the reaction 6 Al(C2H5)3(g) + 1/2 [ScCl3]2(g) → Al3Sc(s) + 3 Al(C2H5)2Cl(g) + 12 C2H4(g) + 6 H2(g) was studied in optB88-vdW//rev-vdW-DF2 (remark: this method missed its lab check, putting depositions too far uphill), where its reaction free energy with each gas at 1 bar (200 °C) equals 0.29 eV. Within rev-vdW-DF2, the reaction Ni(PF3)4(g) + SiH2Cl2(g) → NiSi(s) + 4 PF3(g) + 2 HCl(g) (remark: this method missed its lab check, putting depositions too far uphill) is found to have a reaction free energy with each gas at 1 bar (200 °C) of -0.85 eV, a reaction free energy with each gas at 1 bar (300 °C) of -1.44 eV and a reaction free energy with each gas at 1 bar (400 °C) of -2.03 eV. Within rev-vdW-DF2, the reaction Ru(Me-amd)2(CO)2(g) → Ru(s) + 2 CH3NC(CH3)NCH2(g) + 2 CO(g) + H2(g) (Me-amd: N,N'-dimethylacetamidinate) (remark: this method missed its lab check, putting depositions too far uphill) is found to have a reaction free energy with each gas at 1 bar (400 °C) of 0.21 eV. the reaction Ni(PF3)4(g) + 2 SiH2Cl2(g) → NiSi2(s) + 4 PF3(g) + 4 HCl(g) was studied in rev-vdW-DF2 (remark: this method missed its lab check, putting depositions too far uphill), where its reaction free energy with each gas at 1 bar (200 °C) equals -0.07 eV.